DFT results

IrSi growth on Si-terminated IrSi(011) (unit cell with b < a < c) by thermal ALD with sequential pulses of (η5-C5H5)Ir(CO)2 and SiH3CH3 (doses: 10 Pa for 2 s then 100 Pa for 10 s, with 5 s purges) was studied in a mean-field microkinetic model on rev-vdW-DF2 (worse than guessing on published processes) (remark: this model missed its lab check; growth from the precursor alone may be false; the precursor already loosens a ligand as it lands; the model has no sink for the precursor's carbon, so any that stays limits growth; self-limited growth, off the film's composition, with solid C favoured), where its net areal density of Ir atoms added per cycle at 300 °C equals 1.7 atoms/nm² and its net areal density of Si atoms added per cycle at 300 °C equals 2.8 atoms/nm².
Within a mean-field microkinetic model on rev-vdW-DF2 (worse than guessing on published processes), iridium thermal ALD on Ir(211) with [Ir(η⁵-C5H4Me)(η⁴-1,3-C6H8)] as the metal source and NH3 as the counter-reactant (doses: 10 Pa for 2 s then 100 Pa for 10 s, with 5 s purges, chd: 1,3-cyclohexadiene) (remark: this model missed its lab check; every site acts as a step edge in the model; the precursor already loosens a ligand as it lands; the model has no sink for the precursor's carbon, so any that stays limits growth; by-products leave only because the model's crowding weakens their binding; self-limited growth, with solid C favoured; growth that counts as self-limited may still rise with the dose) is found to have a net areal density of Ir atoms added per cycle at 200 °C of 1.5 atoms/nm² and a net areal density of Ir atoms added per cycle at 300 °C of 28 atoms/nm².